Within PET-OMAD-S (machine-learned potential), K2Li2SeTe (space group P4mm) is found to have an elastic modulus C44 of 12.33 GPa, a Poisson's ratio (Hill) of 0.242, a polycrystalline longitudinal sound velocity of 3.592 km s⁻¹, a transverse wave speed cT in a polycrystalline solid of 2.095 km s⁻¹ and a θD from the mean sound velocity of 232.4 K.
SrMgS2O8 (space group P-3m1) was studied in MACE-MPA-0 (machine-learned potential), where its elastic modulus C44 equals 30.88 GPa, its Poisson's ratio (Hill) equals 0.291, its polycrystalline longitudinal sound velocity equals 5.287 km s⁻¹, its transverse wave speed cT in a polycrystalline solid equals 2.872 km s⁻¹ and its θD from the mean sound velocity equals 397.9 K.
Within PET-OMat-S (machine-learned potential), GaAl6As7 (space group I-4m2) is found to have an elastic modulus C44 of 51.13 GPa, a Poisson's ratio (Hill) of 0.247, a Vickers hardness (empirical model) of 6.029 GPa, a polycrystalline longitudinal sound velocity of 5.594 km s⁻¹, a transverse wave speed cT in a polycrystalline solid of 3.240 km s⁻¹ and a θD from the mean sound velocity of 373.4 K.
YCo2P2 (space group I4/mmm) was studied in SevenNet-l3i5 (machine-learned potential), where its elastic modulus C44 equals 82.53 GPa, its Poisson's ratio (Hill) equals 0.287, its polycrystalline longitudinal sound velocity equals 6.280 km s⁻¹, its transverse wave speed cT in a polycrystalline solid equals 3.433 km s⁻¹ and its θD from the mean sound velocity equals 473.5 K.
CoN (space group F-43m) was studied in DFT (PBEsol), where its elastic modulus C44 equals 66.71 GPa, its Poisson's ratio (Hill) equals 0.411, its polycrystalline longitudinal sound velocity equals 7.307 km s⁻¹, its transverse wave speed cT in a polycrystalline solid equals 2.844 km s⁻¹ and its θD from the mean sound velocity equals 457.3 K.
Ga2AlIn2Sb5 (space group R3m) was studied in MACE-MPA-0 (machine-learned potential), where its elastic modulus C44 equals 18.35 GPa, its Poisson's ratio (Hill) equals 0.296, its Vickers hardness (empirical model) equals 3.253 GPa, its polycrystalline longitudinal sound velocity equals 3.789 km s⁻¹, its transverse wave speed cT in a polycrystalline solid equals 2.041 km s⁻¹ and its θD from the mean sound velocity equals 213.1 K.
ordered Cd0.8Hg0.2Se (space group R3m) was studied in MACE-MPA-0+D3(BJ) (machine-learned potential), where its elastic modulus C44 equals 9.39 GPa, its Poisson's ratio (Hill) equals 0.386, its polycrystalline longitudinal sound velocity equals 3.117 km s⁻¹, its transverse wave speed cT in a polycrystalline solid equals 1.345 km s⁻¹ and its θD from the mean sound velocity equals 147.1 K.
Within PET-OMAD-S (machine-learned potential), ZnInPS (space group R3m) is found to have an elastic modulus C44 of 25.94 GPa, a Poisson's ratio (Hill) of 0.299, a polycrystalline longitudinal sound velocity of 4.909 km s⁻¹, a transverse wave speed cT in a polycrystalline solid of 2.630 km s⁻¹ and a θD from the mean sound velocity of 309.4 K.
Within PET-OMAD-S (machine-learned potential), Hg4SSeTe2 (space group P3m1) is found to have an elastic modulus C44 of 10.57 GPa, a Poisson's ratio (Hill) of 0.372, a polycrystalline longitudinal sound velocity of 2.794 km s⁻¹, a transverse wave speed cT in a polycrystalline solid of 1.262 km s⁻¹ and a θD from the mean sound velocity of 135.2 K.
Pb2CdSnTe4 (space group R-3m) was studied in PET-OMat-S (machine-learned potential), where its elastic modulus C44 equals 15.54 GPa, its Poisson's ratio (Hill) equals 0.354, its polycrystalline longitudinal sound velocity equals 2.763 km s⁻¹, its transverse wave speed cT in a polycrystalline solid equals 1.315 km s⁻¹ and its θD from the mean sound velocity equals 137.2 K.
Within PET-OMAD-S (machine-learned potential), Mg3Hg3Se5Te (space group P3m1) is found to have an elastic modulus C44 of 10.38 GPa, a Poisson's ratio (Hill) of 0.379, a polycrystalline longitudinal sound velocity of 3.227 km s⁻¹, a transverse wave speed cT in a polycrystalline solid of 1.425 km s⁻¹ and a θD from the mean sound velocity of 156.9 K.
Within SevenNet-0 (machine-learned potential), PdNi4AlP (space group P4/mmm) is found to have an elastic modulus C44 of 56.73 GPa, a Poisson's ratio (Hill) of 0.369, a polycrystalline longitudinal sound velocity of 5.690 km s⁻¹, a transverse wave speed cT in a polycrystalline solid of 2.591 km s⁻¹ and a θD from the mean sound velocity of 377.9 K.
SrPtSn2Si (space group I4mm) was studied in PET-OMat-S (machine-learned potential), where its elastic modulus C44 equals 33.54 GPa, its Poisson's ratio (Hill) equals 0.331, its polycrystalline longitudinal sound velocity equals 3.680 km s⁻¹, its transverse wave speed cT in a polycrystalline solid equals 1.850 km s⁻¹ and its θD from the mean sound velocity equals 214.5 K.
Within MACE-MPA-0 (machine-learned potential), MgCuZn2Se4 (space group I-42m) is found to have an elastic modulus C44 of 25.00 GPa, a Poisson's ratio (Hill) of 0.341, a polycrystalline longitudinal sound velocity of 3.987 km s⁻¹, a transverse wave speed cT in a polycrystalline solid of 1.959 km s⁻¹ and a θD from the mean sound velocity of 226.2 K.
Within MACE-MPA-0 (machine-learned potential), Cd4SSeTe2 (space group I-42m) is found to have an elastic modulus C44 of 19.72 GPa, a Poisson's ratio (Hill) of 0.344, a polycrystalline longitudinal sound velocity of 3.291 km s⁻¹, a transverse wave speed cT in a polycrystalline solid of 1.605 km s⁻¹ and a θD from the mean sound velocity of 168.9 K.
Ba2MnZn2Sb2O2 (space group I4/mmm) was studied in PET-OMat-S (machine-learned potential), where its elastic modulus C44 equals 25.39 GPa, its Poisson's ratio (Hill) equals 0.273, its polycrystalline longitudinal sound velocity equals 3.780 km s⁻¹, its transverse wave speed cT in a polycrystalline solid equals 2.113 km s⁻¹ and its θD from the mean sound velocity equals 248.8 K.
Within HISS, Ba2SrCaSb2 (space group P-4m2) is found to have an elastic modulus C44 of 7.49 GPa, a Poisson's ratio (Hill) of 0.300, a polycrystalline longitudinal sound velocity of 3.117 km s⁻¹, a transverse wave speed cT in a polycrystalline solid of 1.666 km s⁻¹ and a θD from the mean sound velocity of 163.2 K.
Within PET-OMat-S (machine-learned potential), CsGaNH (space group P3m1) is found to have an elastic modulus C44 of 31.58 GPa, a Poisson's ratio (Hill) of 0.211, a polycrystalline longitudinal sound velocity of 4.612 km s⁻¹, a transverse wave speed cT in a polycrystalline solid of 2.790 km s⁻¹ and a θD from the mean sound velocity of 357.2 K.
Within SevenNet-l3i5 (machine-learned potential), Sc5Co4Ni (space group P4/mmm) is found to have an elastic modulus C44 of 24.57 GPa, a Poisson's ratio (Hill) of 0.382, a polycrystalline longitudinal sound velocity of 5.302 km s⁻¹, a transverse wave speed cT in a polycrystalline solid of 2.320 km s⁻¹ and a θD from the mean sound velocity of 313.7 K.
Ni4BP (space group P4/mmm) was studied in SevenNet-l3i5 (machine-learned potential), where its elastic modulus C44 equals 43.78 GPa, its Poisson's ratio (Hill) equals 0.355, its polycrystalline longitudinal sound velocity equals 6.132 km s⁻¹, its transverse wave speed cT in a polycrystalline solid equals 2.903 km s⁻¹ and its θD from the mean sound velocity equals 443.2 K.
SrCdZnSi2 (space group I-4m2) was studied in SevenNet-l3i5 (machine-learned potential), where its elastic modulus C44 equals 13.83 GPa, its Poisson's ratio (Hill) equals 0.374, its polycrystalline longitudinal sound velocity equals 3.762 km s⁻¹, its transverse wave speed cT in a polycrystalline solid equals 1.689 km s⁻¹ and its θD from the mean sound velocity equals 204.8 K.
Within DFT (PBEsol), Y3RhIn2Al3 (space group P-62m) is found to have an elastic modulus C44 of 77.30 GPa, a Poisson's ratio (Hill) of 0.233, a polycrystalline longitudinal sound velocity of 5.202 km s⁻¹, a transverse wave speed cT in a polycrystalline solid of 3.069 km s⁻¹ and a θD from the mean sound velocity of 365.5 K.
Within PET-OMat-S+D3(BJ) (machine-learned potential), CaAgSCl (space group R-3m) is found to have an elastic modulus C44 of 15.69 GPa, a Poisson's ratio (Hill) of 0.290, a polycrystalline longitudinal sound velocity of 3.715 km s⁻¹, a transverse wave speed cT in a polycrystalline solid of 2.021 km s⁻¹ and a θD from the mean sound velocity of 237.2 K.
Sr3PBr3 (space group Pm-3m) was studied in SG4, where its elastic modulus C44 equals 13.86 GPa, its Poisson's ratio (Hill) equals 0.243, its polycrystalline longitudinal sound velocity equals 3.997 km s⁻¹, its transverse wave speed cT in a polycrystalline solid equals 2.329 km s⁻¹ and its θD from the mean sound velocity equals 239.8 K.